DFT results

Task: estimate the HSE06 + one-dimensional multiphonon theory result for manganese on the yttrium site in C-type yttrium oxide (on the Y site with 6 O neighbours at a mean 2.28 Å, net spin 3 μB at charge +1 and 4 μB at charge 0) (remark: from an extrapolated curve; other routes probably dominate; depends on where the coupling is taken; such values missed their lab check badly, and real capture can be far faster).
Answer: σn (direct multiphonon, 300 K, q = +1) 2.5e-21 cm², σn (direct multiphonon, 150 K, q = +1) 3.4e-22 cm², σn (direct multiphonon, 450 K, q = +1) 3e-20 cm², direct multiphonon electron capture coefficient at 300 K for the defect in charge state +1 4.1e-14 cm³/s and Ea of the electron capture cross section around 300 K, defect initially in charge state +1 0.13 eV

Q: What does HSE06 + one-dimensional multiphonon theory give for the complex formed by arsenic on the nitrogen site and boron on the gallium site in wurtzite gallium nitride (net spin 0 μB at charge +2 and 1 μB at charge +1) (remark: one vibration describes it poorly; from an extrapolated curve; other routes probably dominate; depends on where the coupling is taken; such values missed their lab check badly, and real capture can be far faster)?
A: The σn (direct multiphonon, 300 K, q = +2) is 2.1e-16 cm², the σn (direct multiphonon, 150 K, q = +2) is 1.8e-16 cm², the σn (direct multiphonon, 450 K, q = +2) is 2.9e-16 cm², the direct multiphonon electron capture coefficient at 300 K for the defect in charge state +2 is 5.5e-09 cm³/s and the Ea of the electron capture cross section around 300 K, defect initially in charge state +2 is 0.02 eV.

Q: What does r²SCAN + one-dimensional multiphonon theory with HSE06 coupling give for As on Al's site in alpha-Al2O3 (R-3c) (net spin 0 μB at charge +2 and 1 μB at charge +1) (remark: one charge is never the lowest (negative U); from an extrapolated curve; other routes probably dominate; such values missed their lab check badly, and real capture can be far faster)?
A: The σn (direct multiphonon, 300 K, q = +2) is 6.7e-17 cm².

Q: What does HISS + one-dimensional multiphonon theory with HSE06 coupling give for P on Al's site in wurtzite AlN (P63mc) (net spin 1 μB at charge +1 and 0 μB at charge 0, in a metastable form at charge +1) (remark: one charge is never the lowest (negative U); such values missed their lab check badly, and real capture can be far faster)?
A: The σn (direct multiphonon, 300 K, q = +1) is 4e-15 cm².

Task: estimate the DD-r²SCAN + one-dimensional multiphonon theory with HSE06 coupling result for magnesium on the titanium site in anatase titanium dioxide (net spin 1 μB at charge -1 and 0 μB at charge -2) (remark: one charge is never the lowest (negative U); other routes probably dominate; such values missed their lab check badly, and real capture can be far faster).
Answer: σn (direct multiphonon, 300 K, q = -1) 8.3e-22 cm²

Q: What does DD-r²SCAN + one-dimensional multiphonon theory with HSE06 coupling give for carbon on the oxygen site in ferroelectric orthorhombic hafnium oxide (on the O site with 4 Hf neighbours at a mean 2.18 Å, net spin 0 μB at charge +6 and 1 μB at charge +5, in a metastable form at charge +5) (remark: it has rearranged away from the named sites; one charge is never the lowest (negative U); an unsure charge correction; a lower structure may be missing; from an extrapolated curve; other routes probably dominate; such values missed their lab check badly, and real capture can be far faster)?
A: The σn (direct multiphonon, 300 K, q = +6) is 6.4e-17 cm².

Task: estimate the r²SCAN + one-dimensional multiphonon theory with HSE06 coupling result for the complex formed by zirconium on the silicon site and a native oxygen interstitial in alpha-quartz silica (net spin 1 μB at charge +1 and 0 μB at charge 0) (remark: it has rearranged away from the named sites; one vibration describes it poorly; from an extrapolated curve; such values missed their lab check badly, and real capture can be far faster).
Answer: σp (direct multiphonon, 300 K, q = 0) 1.8e-17 cm²

Task: estimate the DD-r²SCAN + one-dimensional multiphonon theory with HSE06 coupling result for C on Si's site next to interstitial N in diamond cubic Si (Fd-3m) (net spin 1 μB at charge 0 and 0 μB at charge -1) (remark: such values missed their lab check badly, and real capture can be far faster).
Answer: σn (direct multiphonon, 300 K, q = 0) 3.6e-14 cm²

Q: What does DD-r²SCAN + one-dimensional multiphonon theory with HSE06 coupling give for Cu on Zn's site next to interstitial H in wurtzite ZnO (P63mc) (net spin 1 μB at charge +1 and 0 μB at charge 0) (remark: other routes probably dominate; depends on where the coupling is taken; such values missed their lab check badly, and real capture can be far faster)?
A: The σp (direct multiphonon, 300 K, q = 0) is 1.5e-21 cm².

Q: What does r²SCAN + one-dimensional multiphonon theory with HSE06 coupling give for nickel on the zirconium site in m-zirconia (net spin 1 μB at charge -1 and 2 μB at charge -2) (remark: the host also self-traps holes; from an extrapolated curve; near or past the s-wave limit, so it only shows fast capture; depends on where the coupling is taken; such values missed their lab check badly, and real capture can be far faster)?
A: The σp (direct multiphonon, 300 K, q = -2) is 3.5e-14 cm².

Task: estimate the r²SCAN + one-dimensional multiphonon theory with HSE06 coupling result for chromium on the titanium site in tetragonal strontium titanate (I4/mcm, No. 140) (net spin 2 μB at charge 0 and 3 μB at charge -1) (remark: the carrier changes its orbital on the way; depends on the cell's size; may include a distortion of the host itself; from an extrapolated curve; other routes probably dominate; such values missed their lab check badly, and real capture can be far faster).
Answer: σp (direct multiphonon, 300 K, q = -1) 1.7e-15 cm²

Q: What does HSE06 + one-dimensional multiphonon theory give for niobium on the magnesium site in periclase (magnesium oxide) (net spin 1 μB at charge +2 and 2 μB at charge +1) (remark: the carrier changes its orbital on the way; from an extrapolated curve; other routes probably dominate; such values missed their lab check badly, and real capture can be far faster)?
A: The σn (direct multiphonon, 300 K, q = +2) is 1.9e-22 cm², the σn (direct multiphonon, 150 K, q = +2) is 2.5e-22 cm², the σn (direct multiphonon, 450 K, q = +2) is 2.8e-22 cm², the direct multiphonon electron capture coefficient at 300 K for the defect in charge state +2 is 3.7e-15 cm³/s and the Ea of the electron capture cross section around 300 K, defect initially in charge state +2 is 0.01 eV.